Computed values

## Rh2CuSe4 (space group I41/amd), neutral Rh-on-Cu antisite defect, calculated in a cell of 28 atoms
PBEsol results
DOS near EF (about ±0.4 eV): 0.475 states/eV per atom

## (100)-oriented ordered In0.5Al0.5N surface (space group Pna21), 8.6 Å thick layer
PBEsol results
CBM depth below vacuum: 4.3 eV

## (10-10)-oriented GaSe surface (space group P63/mmc), 13.3 Å thick layer
r²SCAN results
remark: doubtful: it includes the strain energy of another functional's geometry
surface energy σ: 0.4 J/m2

## MoSTe (space group P-3m1), ε_biaxial = -0.8%, strain plane (0001) in the ordered-cell basis
PBE+D3(BJ) results
calculated E_gap (HOMO-LUMO): 0.045 eV